{"compound": "Pb2SnSSe2", "space_group": "Imm2, orthorhombic", "method": "PET-OMAD-S (machine-learned potential)", "volume [Å³ per atom]": 26.8}
{"compound": "Y2Nb3C4", "space_group": "C2/m", "method": "PET-OMAD-S (machine-learned potential)", "bulk elastic modulus [GPa]": 159}
{"compound": "YSe2", "space_group": "P-1", "method": "M06-SX", "volume [Å³ per atom]": 26.6}
{"compound": "ordered Hf0.75Ti0.25P(11-20) slab", "space_group": "P3m1, trigonal", "system": "9.0-Å-thick slab", "method": "r2SCAN+SOC", "remark": "doubtful: it includes the strain energy of another functional's geometry", "specific surface energy [J/m^2]": 1.82}
{"compound": "NbW3Mo2", "space_group": "P4/mmm, tetragonal", "method": "DFT-PBEsol", "frequency of the lowest Γ-point optical mode (negative values denote imaginary frequencies) [cm⁻¹]": 96.54}
{"compound": "Ti4C", "space_group": "R-3m, rhombohedral", "method": "vdW-DF-cx", "near-Fermi-level density of states (DOS, window half-width ≈ 0.2 eV) [states/eV per atom]": 1.149}
{"compound": "MgC2 (magnesium acetylide)", "space_group": "P42/mnm, tetragonal", "system": "Au-on-Mg substitution, site fraction 1/16", "method": "DFT-HSE06", "computed maximum gap around the Fermi energy [eV]": 1.465, "computed energy separation between the highest filled and lowest empty states [eV]": 1.465, "total spin moment per cell [Bohr magnetons]": 1, "max. atomic spin moment ms [Bohr magnetons]": 0.398}
{"compound": "LaRhNiSi2", "space_group": "P4/nmm, tetragonal", "method": "HSE12s", "near-Fermi-level density of states (DOS, window half-width ≈ 0.2 eV) [states/eV per atom]": 0.280}
{"compound": "Bi2Sb2Se3Te3", "space_group": "C2/m", "system": "neutral F interstitial, 30-atom cell", "method": "HSE06+D3(BJ)", "computed maximum gap around the Fermi energy [eV]": 0.708, "computed energy separation between the highest filled and lowest empty states [eV]": 0.000}
{"compound": "Ru2NiAgAl6", "space_group": "C2, monoclinic", "system": "Hg-on-Al substitution (site 4 of 6), site fraction 1/18", "method": "DFT-PBEsol", "near-Fermi-level density of states (DOS, window half-width ≈ 0.4 eV) [states/eV per atom]": 0.253}
{"compound": "Sr4Sb2O", "space_group": "I4mm", "system": "(100) surface, 9.9 Å film", "method": "DFT-r2SCAN", "IP [eV]": 2.78}
{"compound": "MgPd2Ag", "space_group": "P4/mmm, tetragonal", "method": "DFT-r2SCAN", "a-axis length [angstrom]": 4.152, "c-axis lattice parameter [angstrom]": 3.668}
{"compound": "FeCoNi2", "space_group": "P4/mmm", "system": "neutral Co vacancy, 32-atom cell, from the pure elements", "method": "DFT-PBEsol", "E_form [eV]": 1.79}
{"compound": "CuAs2Se", "space_group": "P3m1, trigonal", "system": "nanosheet, 1-layer-thick film", "method": "DFT (LDA)", "near-Fermi-level density of states (DOS, window half-width ≈ 0.2 eV) [states/eV per atom]": 0.430}
{"compound": "Al2SiO5", "space_group": "Pnnm", "system": "Ga substituting for Si, 1 in 4", "method": "DFT-HSE06", "a-axis length [angstrom]": 7.778, "cell length b [angstrom]": 8.048, "c-axis lattice parameter [angstrom]": 5.612, "mean distance between the dopant and its 4 nearest neighbours [angstrom]": 1.815, "per-atom volume change ΔV/V0 [%]": 2.768}
{"compound": "GeCr2VSe6", "space_group": "R3", "method": "HISS", "remark": "doubtful: the cells may be in different spin or electronic states, so their differences needn't come from the stated change", "max. atomic spin moment ms [Bohr magnetons]": 3.206}
{"compound": "CaGa4O7", "space_group": "C2/c", "system": "Mo substituting for Ga (site 2 of 2), 1 in 16", "method": "BEEF-vdW", "remark": "doubtful: it includes the strain energy of another functional's geometry", "substitution energy [eV]": 3.03}
{"compound": "YPd5Al2(100) slab", "space_group": "I4/mmm, tetragonal", "system": "10.2-Å-thick slab", "method": "BEEF-vdW", "near-Fermi-level density of states (DOS, window half-width ≈ 0.2 eV) [states/eV per atom]": 0.417}
{"compound": "Ba5Ta3NbO15", "space_group": "P3m1, trigonal", "method": "DFT-HSE06", "remark": "doubtful: it includes the strain energy of another functional's geometry", "formation energy referenced to the P-3m1 phases of Ba5Ta4O15 and Ba5Nb4O15 [meV per atom]": -5.108}
{"compound": "PbSnS2", "space_group": "Pmmn", "system": "(100) surface, 4.1 Å film", "method": "WC", "IP [eV]": 4.81}
{"compound": "FeAl5Cd", "space_group": "Ama2", "method": "MACE-MPA-0 (machine-learned potential)", "arithmetic mean of the Voigt and Reuss shear moduli [GPa]": 33.90, "E_VRH [GPa]": 89.92, "highest Γ-point phonon frequency of the simulation cell [cm⁻¹]": 395.6, "formation energy referenced to the Cmcm phases of FeAl6 and FeCd6 [meV per atom]": 62.83, "Poisson's ratio (Hill)": 0.326, "polycrystalline longitudinal elastic wave velocity vl [km s⁻¹]": 5.373}
{"compound": "Zr4NbPd3", "space_group": "P4/mmm", "method": "DFT-r2SCAN", "near-Fermi-level density of states (DOS, window half-width ≈ 0.2 eV) [states/eV per atom]": 1.076}
{"compound": "PbBiO2Cl", "space_group": "Cmcm", "system": "(110) surface, 10.2 Å film", "method": "DFT-PBEsol", "IP [eV]": 5.33}
{"compound": "Ta3In2Se6", "space_group": "C2, monoclinic", "method": "BEEF-vdW", "near-Fermi-level density of states (DOS, window half-width ≈ 0.4 eV) [states/eV per atom]": 0.318}